Pb3SnBr8 in #166 by r²SCAN+rVV10 shifted to the HSE06 gap -> refractive index at long wavelengths 2.21, electronic permittivity 4.89, refractive index at 589 nm 2.33, birefringence at long wavelengths 0.085, birefringence at 589 nm 0.093, Abbe number 14
SmZnAsO in P4/nmm by r²SCAN -> energy of formation -2.03 eV/atom
V3OF7 in #20 by r²SCAN+U -> site moments (O) -0.32 μB
La2IrCu3Sn4 in #115 by r²SCAN -> electrons per atom (filled shells, La 5d) 2.2, band centre from the Fermi level (filled shells, La 5d) -2.37 eV, electrons per atom (filled shells, La 4f) 0.2, band centre from the Fermi level (filled shells, La 4f) -1.68 eV, electrons per atom (filled shells, Ir 5d) 8.2, band centre from the Fermi level (filled shells, Ir 5d) -2.43 eV